Calculated properties

| Formula | System | Theory | Remark | O 1s BE (vs. E_vac of the adsorbate-free surface, one-point calibration to experiment) [eV] | ΔE_B(O 1s) relative to the substrate line [eV] | ΔBE_initial(O 1s) vs. substrate peak [eV] | Core-hole screening contribution to the O 1s BE shift relative to the substrate signal [eV] |
|---|---|---|---|---|---|---|---|
| α-cristobalite SiO2(101) with 4.9 single silanols per nm² | surface O atom (bonded to H and Si, and to Al of the adsorbate; donating an H bond to O; level with the adsorbate-free surface's top heavy atom) beside the adsorbed product of the step O-AlMe(OiPr)* + O3 → O-Al(OiPr)(CH2-OOOH)* (earlier: AlMe2(OiPr) monomer binds at O-H and loses Me as CH4), coverage 0.61 per nm² | r²SCAN ΔSCF on r²SCAN+rVV10 geometries | its lab check passed, but had no case like this; the product may have lower forms | 539.34 | 1.36 | 1.28 | 0.08 |